First-principles data

crystal  space group  system  method  remark  result
Σ57 (871)[-111] symmetric tilt grain boundary in bcc Ta  -  -  r²SCAN  -  shortest Ta-Ta distance 2.61 Å
monoclinic ZrO2  P21/c  Hg on Zr's site, net spin 0 μB at charge 0 and 1 μB at charge -1, in a metastable form at charge 0  DD-r2SCAN  a lower electronic state was found; one charge is never the lowest (negative U); the host also self-traps holes; such values missed their lab check  vertical photoionization energy (hole release from charge 0) 2.41 eV
EtCOOH adsorbed on Si(100)-(2×1), with one H on each dimer atom  -  non-dissociative adsorption, θ = 0.85 nm⁻²  RPBE-D3//r2SCAN+rVV10  not checked against measurements; at best metastable, as a reacted form is lower in r2SCAN+rVV10  adsorption energy (negative if bound) -0.28 eV
CHCHC(CC)CHCHCC(ads) → CCHC(CC)CHCHCC(ads) + H(ads) on the Ru(0001) surface  -  -  r2SCAN+rVV10//rev-vdW-DF2  not checked against measurements  reaction energy (each species adsorbed separately) -0.39 eV
a-SiO2 functionalized with OH at 4.1 groups/nm²  -  C atom (in a molecule with no bond to the surface; bonded to 2 H, C and Si) of intact adsorbed (3-aminopropyl)triethoxysilane, surface coverage 0.69 nm⁻²  HSE06 ΔSCF on r2SCAN+rVV10 geometries  its lab check passed, but had no case like this; one small patch, and a learned potential made the glass; the surface is metastable, as it has a lower form  core-level C 1s binding energy (from the vacuum level of the adsorbate-free surface, calibrated to one measured line) 290.12 eV
crystalline germanium (Fd-3m) with 6.8×10²⁰ cm⁻³ of tin impurities occupying 1.56% of the lattice sites  -  periodic neutral impurities, r2SCAN lattice of the undoped host, spin-orbit coupling neglected, conduction band minimum taken at the L point  LAK on r2SCAN geometries  not checked against measurements  energy of the conduction valley at Γ relative to the band edge (undoped host) 0.032 eV; change on doping in the energy of the conduction valley at Γ relative to the band edge 0.010 eV; energy of the conduction valley at 0.81 of the way from Γ to X relative to the band edge (undoped host) 0.301 eV; change on doping in the energy of the conduction valley at 0.81 of the way from Γ to X relative to the band edge -0.017 eV
gaseous Zr(allyl)Cl3⁻  -  doublet, anion of: (allyl)trichlorozirconium  ωB97X-D3(BJ)  -  zero-point energy 1.956 eV
the gas-phase dissociative ionization e⁻ + SiHClBr → SiHCl⁺ + Br + 2 e⁻  -  -  ωB97M-V//ωB97X-D3(BJ)  not checked against measurements  thermochemical threshold energy at 0 K 11.61 eV
an isolated pair of neutral Sr and Y atoms  -  lowest electronic state found, head-on collision, by centre-of-mass energy  scalar-relativistic Hartree-Fock  not checked against measurements  distance of closest approach (at 1 eV) 2.690 Å; distance of closest approach (at 3 eV) 2.342 Å; distance of closest approach (at 10 eV) 1.911 Å; distance of closest approach (at 30 eV) 1.557 Å; distance of closest approach (at 100 eV) 1.205 Å; distance of closest approach (at 300 eV) 0.913 Å
gas-phase dissociative ionization e⁻ + InMe2(CH2Ph) → InMe2 + CH2Ph⁺ + 2 e⁻  -  -  r2SCAN-D4//ωB97X-D3(BJ)  not checked against measurements  thermochemical threshold energy at 0 K 9.31 eV
V_Pb at a (100) 180° domain wall in tetragonal PbTiO3  -  epitaxially strained to SrTiO3 (a and b fixed), charge state q = -2, defect at fractional coordinates (0, 0, 0) of the non-polar parent cell, one defect per 65 Å² of wall  PBEsol on r2SCAN+rVV10 geometries  not checked against measurements; uncorrected for its images' field, which can attract the wall  binding energy to the wall (positive if they attract) 0.175 eV; size of its energy difference between the two domains 0.001 eV
gas-phase reaction GeCl3(OiPr) → GeCl3(OH) + propene  -  -  transition-state theory on ωB97M-V//PBE0-D3(BJ)  not checked against measurements  log10 of the high-pressure rate constant in s⁻¹ (200 °C) -11.2; log10 of the high-pressure rate constant in s⁻¹ (300 °C) -6.8; log10 of the high-pressure rate constant in s⁻¹ (400 °C) -3.7